Calculated properties

| Compound | Symmetry | Functional | Remark | Energy of mixing from RbCdCl3 and KCdCl3 in the Pm-3m structure [meV/atom] |
|---|---|---|---|---|
| rubidium potassium cadmium chloride (RbKCd2Cl6) | #123 | RPBE | doubtful: it includes the strain energy of another functional's geometry | 0.030 |